- the reaction Zr(N(CH3)2)3(Cp)* → Zr(N(CH3)2)3* + (Cp)* on Al-terminated D023-ZrAl3(110): optB88-vdW//rev-vdW-DF2 (remark: this method puts whole depositions too far uphill) energy change of the surface reaction, each species adsorbed on its own -0.64 eV
- otherwise clean InN(11-20) surface, reaction Cl* + H* → HCl(g) (recombinative desorption) at two bonded surface atoms (In-Cl and N-H), in-plane supercell area 1.40 nm²: RPBE//r²SCAN+rVV10 (remark: not checked against measurements) E_rxn to fully separated products 2.07 eV
- hydroxylated m-HfO2(-111) with 2.3 terminal and 2.3 bridging OH per nm², reaction O-H* + O-SiH(NMe2)2* → (O)2SiH(NMe2)* + HNMe2 (later ligand exchange; following O-H* + SiH(NMe2)3 → O-SiH(NMe2)2* + HNMe2; the grafted Si is bonded to one O of the surface), A_cell = 1.31 nm²: r²SCAN+rVV10 (remark: not checked against measurements; other bonds change too; the by-product is still bonded) energy change to the adsorbed products, before desorption 0.81 eV
- reaction of adsorbed 1-dimethylamino-2-propoxide with HCOOH* to form adsorbed 1-dimethylamino-2-propanol and HCOO* on Cu(111), Hdmap: 1-dimethylamino-2-propanol, dmap: 1-dimethylamino-2-propoxide: RPBE//rev-vdW-DF2 (remark: not checked against measurements) energy change of the surface reaction, each species adsorbed on its own -0.28 eV
- otherwise H-covered Si(110), reaction Br* + H* → HBr(g) (recombinative desorption) at two top atoms that face each other across a trough (Si-Br and Si-H), 1.25 nm² cell: rev-vdW-DF2//r²SCAN+rVV10 (remark: not checked against measurements) E_rxn to fully separated products 3.11 eV, ΔE_r to the adsorbed product state, prior to desorption 2.76 eV, energy needed to release the adsorbed product into the gas phase 0.35 eV
- *H2O + *Cl → *HCl + *OH on NiSi(010) (Ni/Si-terminated, cell axes b < a < c): rev-vdW-DF2 (remark: not checked against measurements) energy change of the surface reaction, each species adsorbed on its own 0.51 eV
- CHCCH(CH)O* → CHCHO* + CHC* on Ir(100): optB88-vdW//rev-vdW-DF2 (remark: not checked against measurements) energy change of the surface reaction, each species adsorbed on its own -0.74 eV
- the reaction BCl* → B* + Cl* on Rh(100): r²SCAN+rVV10//rev-vdW-DF2 (remark: not checked against measurements) energy change of the surface reaction, each species adsorbed on its own -0.98 eV
- β-Si3N4(0001) terminated with 6.0 NH2 and 6.0 NH groups per nm², reaction N-TaCl4* + N2H4 → N-TaCl3(NHNH2)* + HCl (co-reactant's ligand exchange; following N-H* + TaCl5 → N-TaCl4* + HCl; the grafted Ta is bonded to one N of the surface; one surface proton has also moved), A_cell = 1.50 nm²: rev-vdW-DF2//r²SCAN+rVV10 (remark: not checked against measurements; other bonds change too) energy of the separated products relative to the separated reactants 1.06 eV, reaction energy from isolated reactants to adsorbed products (before desorption) 0.17 eV, energy change on desorption of the product molecule (adsorbed → gas) 0.89 eV
- the reaction NH2* + O* → NH* + OH* on Al/Cu-terminated θ-CuAl2(101): optB88-vdW//rev-vdW-DF2 (remark: not checked against measurements) energy change of the surface reaction, each species adsorbed on its own 0.80 eV
- the reaction SiBr2N(CH3)2* → N(CH3)2* + SiBr2* on Sc/Si-terminated ScSi(010) (axes c < a < b): r²SCAN+rVV10//rev-vdW-DF2 (remark: not checked against measurements) energy change of the surface reaction, each species adsorbed on its own -0.58 eV
- reaction N2H4* → 2 NH2* on Ru(0001) precovered with 1.3 dmbd per nm², 1.59 nm² cell, dmbd: 2,3-dimethylbutadiene: optB88-vdW//rev-vdW-DF2 (remark: not checked against measurements) energy change of the surface reaction, each species adsorbed on its own -1.83 eV
- amorphous TiSi2O6, reaction Si-O + H2O → Si-OH + H-O of one molecule with one Si-O bond, lowest found in a search over such bonds: r²SCAN+rVV10 (remark: this method missed its lab check on reaction energies; a learned potential made the glass; the search is unsure in glasses with a metal) reaction energy relative to the gas-phase molecule and the pristine glass (negative = exothermic) -1.13 eV
- elementary step MoBr4(ads) + Si(ads) → MoBr3(ads) + SiBr(ads) on Si-terminated hexagonal MoSi2(10-11): optB88-vdW//rev-vdW-DF2 (remark: this method puts whole depositions too far uphill; the surface itself rearranges) energy change of the surface reaction, each species adsorbed on its own -0.36 eV
- SiH3Cl* → SiH2Cl* + H* on F-precovered, Si-terminated Mo3Si(110) (17.7 F/nm²), slab cell with a surface area of 1.35 nm²: optB88-vdW//rev-vdW-DF2 (remark: not checked against measurements; the surface itself rearranges) energy change of the surface reaction, each species adsorbed on its own 1.66 eV
- reaction CpH* → (Cp)* + H* on Si-terminated HfSi(210) (axes b < c < a): r²SCAN+rVV10//rev-vdW-DF2 (remark: not checked against measurements) energy change of the surface reaction, each species adsorbed on its own -0.66 eV